Compound & Symmetry & Functional & Remark & Result \\
\hline
tetragonal RhLaAs & I4$_1$md & r2SCAN meta-GGA & metallic, and in good metals electrons carry most of the heat & electronic thermal conductivity LσT at room temperature (Wiedemann–Franz) 8.8 W/(m K); Pugh's ductility index (B/G) 3.56; speed of sound (longitudinal) 4.42 km s⁻¹; shear wave velocity 2.00 km s⁻¹; average sound velocity 2.25 km s⁻¹; Debye temp. 239 K; amorphous limit of the lattice thermal conductivity 0.60 W/(m K) \\
double perovskite IrFeCa$_2$O$_6$ & - & r2SCAN+U & - & hull distance 3 meV atom⁻¹; density 6.20 g/cm^3; E$_{form}$ (SOC) -2.175 eV atom⁻¹ \\
Sn4Te2SeS & P2/m & r2SCAN+rVV10 & - & C44 48.5 GPa; C55 49.6 GPa; C66 34.6 GPa; C15 -22.9 GPa; C25 20.6 GPa; C35 0.4 GPa \\
orthorhombic Rh$_3$Dy$_2$Si$_5$ & Ibam & r2SCAN meta-GGA & - & average net Bader charge per Dy atom 1.65 e; average net Bader charge per Rh atom -1.36 e; average net Bader charge per Si atom 0.16 e \\
langbeinite-type Be$_3$Cd$_2$Rb$_2$F$_{12}$ & - & r2SCAN meta-GGA & - & Be-site V$_{zz}$ 0.037 ×10²¹ V/m²; η of the EFG at Be 0.76; absolute value of the nuclear quadrupole coupling constant of beryllium 0.047 MHz; maximum beryllium nuclear quadrupole resonance (NQR) frequency 0.026 MHz \\
monoclinic PdNi$_3$Ti$_2$HfAs$_4$ & Pm & r2SCAN meta-GGA & - & unscreened plasma frequency 0.98 eV; root mean square (RMS) electron velocity on the Fermi surface 2.07 ×10⁵ m/s; ρλ 110 ×10⁻¹⁶ Ω m²; minimum plasma frequency 0.76 eV; largest principal value of ω$_p$ 1.18 eV; product of resistivity and electron mean free path along the most favourable axis 74.4 ×10⁻¹⁶ Ω m² \\
hexagonal Zn$_4$ScSr & P6/mmm & r2SCAN meta-GGA & - & imaginary part of the interband dielectric function at 0.5 eV 23; imaginary part of the interband dielectric function at 0.75 eV 25; imaginary part of the interband dielectric function at 1 eV 27; imaginary part of the interband dielectric function at 1.25 eV 19; imaginary part of the interband dielectric function at 1.5 eV 20; imaginary part of the interband dielectric function at 2 eV 14 \\
monoclinic C$_{17}$H$_{12}$N$_6$O$_3$S$_2$ & C2/c & r2SCAN+rVV10 & - & N 2p electron count per atom (filled states) 3.4; occupied N 2p band center relative to the valence band maximum -3.70 eV; S 3p electron count per atom (filled states) 3.8; occupied S 3p band center relative to the valence band maximum -3.23 eV \\